At the non-spin-polarized r2SCAN+rVV10//rev-vdW-DF2 level, the reaction CH3C(CH)C(CH2)CH3* + O* → CH3C(C)C(CH2)CH3* + OH* on Ru(0001) (remark: the same calculation in rev-vdW-DF2 missed its lab check; these minima needn't be the lowest) shows a forward activation energy from the local minimum immediately preceding the transition state of 1.275 eV and a reverse activation barrier from the local minimum immediately after the transition state of 0.993 eV.
According to non-spin-polarized r2SCAN+rVV10//rev-vdW-DF2, the dissociation of adsorbed CH2NH2 into adsorbed CH2NH and H on W(110) (remark: the same calculation in rev-vdW-DF2 missed its lab check; these minima needn't be the lowest) has a forward activation energy from the local minimum immediately preceding the transition state of 0.945 eV and a reverse activation barrier from the local minimum immediately after the transition state of 1.727 eV.